First-principles data

Q: What does HSE06 give for CaY2Au3 (space group #123)?
A: The density of states N(E) averaged over approximately E_F ± 0.4 eV is 0.507 states/eV per atom.

In the lab, Ag (Fm-3m) shows a plasma energy of 9.02 eV (Drude fit to optical data).
Task: estimate the r²SCAN result for Ag (space group Fm-3m).
Answer: density of states N(E) averaged over approximately E_F ± 0.4 eV 0.256 states/eV per atom, polarization-averaged intraband plasma energy 9.344 eV and product of resistivity and electron mean free path, averaged over directions 8.494 10⁻¹⁶ Ω m²

Q: What does r2SCAN-L give for MgTa3B8 (space group #191)?
A: The density of states N(E) averaged over approximately E_F ± 0.4 eV is 0.250 states/eV per atom.

Q: What does GAM give for SrRuP (space group P4/nmm)?
A: The density of states N(E) averaged over approximately E_F ± 0.4 eV is 0.528 states/eV per atom.

Task: estimate the PBEsol+U result for Cu3Ag3O2 (space group #1).
Answer: density of states N(E) averaged over approximately E_F ± 0.4 eV 0.252 states/eV per atom

Task: estimate the r2SCAN+rVV10 result for W2PbP (space group #35).
Answer: density of states N(E) averaged over approximately E_F ± 0.4 eV 0.575 states/eV per atom

Task: estimate the HSE06 result for Pt4Ag6LiAu (space group I4/mmm) (remark: doubtful).
Answer: density of states N(E) averaged over approximately E_F ± 0.4 eV 0.279 states/eV per atom

Task: estimate the r²SCAN result for Sc4ZrTiIn6 (space group I4/mmm) (remark: doubtful: two programs disagree under PBEsol).
Answer: density of states N(E) averaged over approximately E_F ± 0.4 eV 0.575 states/eV per atom

Task: estimate the AM05 result for LaPd3Au2 (space group #191).
Answer: density of states N(E) averaged over approximately E_F ± 0.4 eV 0.432 states/eV per atom

Q: What does r²SCAN give for Ca6AgAuGa4 (space group #139)?
A: The density of states N(E) averaged over approximately E_F ± 0.4 eV is 0.478 states/eV per atom.

Task: estimate the WC result for NiPtAl4 (space group P4/mmm).
Answer: density of states N(E) averaged over approximately E_F ± 0.4 eV 0.415 states/eV per atom

Task: estimate the r²SCAN result for Ti6HfSiC4 (space group #187).
Answer: density of states N(E) averaged over approximately E_F ± 0.4 eV 0.432 states/eV per atom

Task: estimate the r²SCAN result for TiTa3Nb2C6 (space group #156).
Answer: density of states N(E) averaged over approximately E_F ± 0.4 eV 0.313 states/eV per atom

Q: What does vdW-DF3-opt2 give for Ti4Ta4Se3S (space group #107)?
A: The density of states N(E) averaged over approximately E_F ± 0.4 eV is 0.598 states/eV per atom.

Task: estimate the HSE06 result for Co2NiCu3Sn6 (space group #148) (pressurized to 8 GPa).
Answer: density of states N(E) averaged over approximately E_F ± 0.4 eV 0.370 states/eV per atom

Task: estimate the HSE06+D3(BJ) result for Ti4SnGeAs2Te4 (space group #121).
Answer: density of states N(E) averaged over approximately E_F ± 0.4 eV 0.306 states/eV per atom

Q: What does BEEF-vdW give for TaNb2V2 (space group #8)?
A: The density of states N(E) averaged over approximately E_F ± 0.4 eV is 1.539 states/eV per atom and the excess enthalpy over a mechanical mixture of I4/m TaNb4 and I4/m TaV4 is 41.17 meV atom⁻¹.

Task: estimate the HSEsol result for CrHfAs2 (space group #164) (+1% isotropic strain within the (0001) plane).
Answer: density of states N(E) averaged over approximately E_F ± 0.4 eV 0.335 states/eV per atom, highest spin moment of any atom 3.313 μB, energy relative to the unstrained structure 2.236 meV atom⁻¹ and average of the two in-plane principal stresses (tension taken as positive) 1.934 GPa

Q: What does AM05 give for Ba4NiPt (space group #10)?
A: The density of states N(E) averaged over approximately E_F ± 0.4 eV is 0.657 states/eV per atom.

Task: estimate the BLYP result for Y6C2NO3 (space group #12).
Answer: density of states N(E) averaged over approximately E_F ± 0.4 eV 0.150 states/eV per atom and excess enthalpy over a mechanical mixture of R-3m Y2NO and R-3m Y2CO -31.09 meV atom⁻¹

Q: What does LDA give for CrCo2Ni2 (space group C2/m) (remark: doubtful)?
A: The density of states N(E) averaged over approximately E_F ± 0.4 eV is 1.427 states/eV per atom, the spin polarization ratio near the Fermi energy is -30.35 % and the highest spin moment of any atom is 1.158 μB.

Q: What does HSE12+SOC give for TaSi2C3 (space group P63mc)?
A: The density of states N(E) averaged over approximately E_F ± 0.4 eV is 0.198 states/eV per atom.

Task: estimate the PBEsol+SOC result for La6As2PSb3 (space group #12).
Answer: density of states N(E) averaged over approximately E_F ± 0.4 eV 0.224 states/eV per atom

Q: What does LDA give for FePtNi2 (space group #22)?
A: The density of states N(E) averaged over approximately E_F ± 0.4 eV is 1.121 states/eV per atom, the spin polarization ratio near the Fermi energy is -35.76 % and the highest spin moment of any atom is 2.902 μB.